Simulation summary

Crystal & Space group & System & Method & Result & experiment \\
\hline
BaCa2S3 & Immm & - & HSE06 & volume 26.5 Å³ per atom & - \\
ZrTi3C4 & I4/mmm & - & GAM & density of states within about 0.2 eV of the Fermi level 0.159 states/eV per atom & - \\
AlTi & Cmme & - & r2SCAN & electron-phonon coupling constant λ 0.806; electrons' mean free path at 300 K 3.034 nm & - \\
MoPt2Au2 & P-3m1 & uniaxial strain ∥ [1-100]: +1% & vdW-DF3-opt1 & density of states within about 0.2 eV of the Fermi level 0.866 states/eV per atom; energy relative to the unstrained cell 0.605 meV/atom; uniaxial stress, positive in tension 1.158 GPa & - \\
LaCaCu2Ga2 & P-3m1 & - & optB88-vdW & calculated band gap 0.00 eV & - \\
SrAuZnGa & R3m & - & WC & volume 23.0 Å³ per atom & - \\
KHBr2 & R-3m & - & PBEsol & electron effective mass 0.43 electron masses & - \\
YAgCuIn & F-43m & - & HISS+SOC & density of states within about 0.2 eV of the Fermi level 0.242 states/eV per atom; mean Fermi velocity 9.320 10⁵ m/s & - \\
Li2LaYSe4 & P2/m & - & MGGAC & hole mass (harmonic mean over directions) 0.901 m_e & - \\
Ca4TeSe3 & Pm-3m & - & AM05 & calculated smallest direct gap 1.800 eV & - \\
LaRhP & I41md & - & HSE06 & volume 20.3 Å³ per atom & - \\
β-ErH2 & Fm-3m & (110) plane strained biaxially by -2% & PBEsol & density 8.497 g/cm³; mean distance to the nearest neighbour 2.198 Å; shortest distance from H to its first shell of neighbours 2.198 Å; longest distance from H to its first shell of neighbours 2.216 Å; strain normal to the (110) plane 1.091 % & unstrained ErH2 (fluorite, Fm-3m): density = 8.36 g/cm³ \\